Computed values

ScIn(PO4)2 (#119) was studied in r2SCAN, where its band gap pressure coefficient equals 58.6 meV/GPa, its calculated derivative of the band gap with respect to ln V equals -9.28 eV, its calculated rate of change of the minimum vertical gap with the natural logarithm of volume equals -9.28 eV and its inverse volume compressibility equals 158 GPa.

Ba2CrSnO6 (I4/mmm) was studied in r2SCAN+U, where its band gap pressure coefficient equals 1.8 meV/GPa, its calculated derivative of the band gap with respect to ln V equals -0.29 eV, its calculated rate of change of the minimum vertical gap with the natural logarithm of volume equals -0.29 eV, its d ln M/d ln V equals 0.51 and its inverse volume compressibility equals 164 GPa.